Computed values

At the PBEsol level, a copper-on-silicon substitution (CuSi) in beta-O4SiSr2 (P21/c) (1-in-4 replacement) shows a total spin moment per cell of 3 μ_B and a highest spin moment of any atom of 0.967 μ_B.
At the r2SCAN+rVV10 level, a rhenium-on-zirconium substitution (ReZr) in tetragonal BaO3Zr (I4/mcm) (1-in-6 replacement) shows a total spin moment per cell of 3 μ_B and a highest spin moment of any atom of 1.648 μ_B.
According to SCAN0, orthorhombic AsNi2O8P (Imm2) has a net magnetic moment μ of 0.17 μB per atom.
According to r2SCAN+SOC, a (10-10)-oriented hexagonal AsTa surface (P63/mmc) (17.3-Å-thick slab) has a density of states within about 0.2 eV of the Fermi energy of 0.465 states/eV per atom.
At the HSE06 level, a (10-10)-oriented hexagonal Al3Ge2Hf3Pt surface (P-62m) (17.6-Å-thick slab) shows an E_vac − E_F of 3.64 eV.
At the AM05 level, a neutral Bi vacancy (5-fold site) in Ba2GeBi5 (I4mm) (32-atom cell) shows a density of states within about 0.4 eV of the Fermi energy of 0.505 states/eV per atom.
At the r2SCAN+rVV10 level, a (001)-oriented orthorhombic Au2BaSe4Si surface (I222) (4.1-Å-thick slab) (remark: doubtful: it includes the strain energy of another functional's geometry) shows a surface energy of 0.45 J m-2.
According to BEEF-vdW, a tin-on-gallium substitution (SnGa) in tetragonal AlGa2Ir3 (P4/mmm) (1-in-8 replacement) has an energy of substitution of 1.18 eV.
At the N12 level, a tin-on-ruthenium substitution (SnRu) in rhombohedral BiF6Ru (R-3) (1-in-4 replacement) (remark: doubtful: it includes the strain energy of another functional's geometry) shows an energy of substitution of -3.14 eV.
At the SOGGA level, a lead-on-bismuth substitution (PbBi) in monoclinic BiPd4Pt (C2/m) (1-in-6 replacement) shows a density of states within about 0.4 eV of the Fermi energy of 0.843 states/eV per atom.
According to MACE-MPA-0 (machine-learned potential), monoclinic BC3Co8 (C2/m) has an enthalpy of formation of 0.07 eV/atom.
At the MACE-MPA-0 (machine-learned potential) level, Y2ScN3 (Immm) shows a lowest zone-center optical phonon frequency (negative if imaginary) of -50.01 cm^-1.
At the r2SCAN level, hexagonal CaGe2LaNi4 (P-6m2) shows a cell parameter a of 4.085 Å, a unit-cell parameter c of 9.813 Å, a crystallographic density D_x of 6.546 g cm⁻³, an average distance from each atom to its closest neighbor of 2.507 Å and a minimum atomic pair distance r_min of 2.386 Å.
At the r2SCAN-L level, trigonal Bi5SbTe9 (P3m1) shows a calculated largest E_g near the Fermi energy of 0.604 eV and a calculated HOMO-LUMO energy gap ΔE_HL of 0.604 eV.
According to rVV10, orthorhombic Mo2SSe3 (Pmn21) has an enthalpy of formation of -0.69 eV/atom.
According to mBEEF, rhombohedral Al2Co2Ti (R3m) has a net magnetic moment μ of 0.42 μB per atom.
According to PBEsol+DMFT, a nickel-on-bismuth substitution (Ni_Bi) in tetragonal zircon BiO4V (1-in-8 replacement) has a largest paramagnetic-state d-shell local moment at long times of 1.750 μ_B and a max. d-shell μ_inst of 1.823 μ_B.
At the r2SCAN level, FeAsTe (P21/c) shows a cell parameter a of 6.199 Å, a lattice parameter b of 6.099 Å, a unit-cell parameter c of 6.223 Å, a crystallographic density D_x of 7.994 g cm⁻³, an average distance from each atom to its closest neighbor of 2.401 Å and a lattice angle β of the conventional cell of 114.2 degrees. Experiment gives it a density of 7.98 g/cm³ (arsenopyrite type, 298 K, X-ray density).
According to PBEsol, a lutetium-on-scandium substitution (LuSc) in trigonal CScSnZr (P-3m1) (1-in-8 replacement) has an energy of substitution of 0.25 eV.
At the MS-B86bl level, Mn3N2 (R-3c) shows a net magnetic moment μ of 1.64 μB per atom.
According to PBEsol, a (110)-oriented orthorhombic B2Co3Mn surface (Fmm2) (7.2-Å-thick slab) has an E_vac − E_F of 4.65 eV.
At the r2SCAN level, the neutral molybdenum self-interstitial (Mo_i) in orthorhombic MoReS8W2 (Imm2) (24-site supercell) (remark: doubtful: the cells may differ in a second way, such as a distortion that only some of them made, so their differences needn't come from the stated change) shows a density of states within about 0.4 eV of the Fermi energy of 0.301 states/eV per atom.
According to LDA, a zirconium-on-tantalum substitution (ZrTa) in rhombohedral Ba2BiO6Ta (R-3) (1-in-4 replacement) (remark: doubtful: it includes the strain energy of another functional's geometry) has an energy of substitution of 0.78 eV.
According to r2SCAN, orthorhombic Al6Cu5Ni (Cmmm) has a cell parameter a of 4.124 Å, a lattice parameter b of 12.38 Å and a unit-cell parameter c of 5.953 Å.